crystal & space group & system & functional & remark & result & experiment \\
\hline
AsTaO$_4$ & Cmmm, no. 65 & cell parameters taken from SbTaO$_4$ & GGA-PBE & - & calculated direct band gap 1.686 eV & - \\
B2 CoFe & Pm$\bar{3}$m, no. 221 & - & GGA-PBE & - & net magnetic moment μ 2.3 Bohr magnetons per atom & saturation moment per atom 2.5 μB (ordered CsCl type, 298 K, atomically ordered, approximate value) \\
BaSrTi2O6 & Fm-3m & at 20 GPa & r2SCAN meta-GGA & - & CBM effective mass 0.57 m0 & - \\
Li$_2$TiTeO$_6$ & R3, no. 146 & - & revTPSS & doubtful & directionally averaged hole effective mass (harmonic mean) 2.240 m0 & - \\